Simulation summary

Q: What does DFT (r2SCAN) give for Zn<sub>3</sub>PtO<sub>5</sub> (No. 2)?
A: The energy of formation is -1.17 eV per atom.

Q: What does r²SCAN+U+rVV10 give for InCrBr7 (P-1)?
A: The energy of formation is -0.85 eV per atom.

Task: estimate the DFT (r2SCAN) result for CuSc<sub>2</sub>S<sub>4</sub> (No. 227).
Answer: energy of formation -1.59 eV per atom

Q: What does DFT (r2SCAN) give for Sc<sub>2</sub>Ta<sub>3</sub>Ir<sub>5</sub> (No. 63)?
A: The energy of formation is -0.75 eV per atom.

Q: What does DFT (r2SCAN) give for Sr3V4O12 (Im-3m)?
A: The energy of formation is -2.88 eV per atom.

Q: What does DFT (r2SCAN) give for CoRh<sub>2</sub> (No. 62)?
A: The energy of formation is 0.01 eV per atom.

Q: What does r²SCAN+rVV10 give for K<sub>3</sub>Mn<sub>5</sub>Al<sub>2</sub>TiO<sub>16</sub> (No. 1)?
A: The energy of formation is -2.47 eV per atom.

Task: estimate the DFT (r2SCAN) result for MnNi<sub>2</sub>Al<sub>2</sub> (No. 107).
Answer: energy of formation -0.49 eV per atom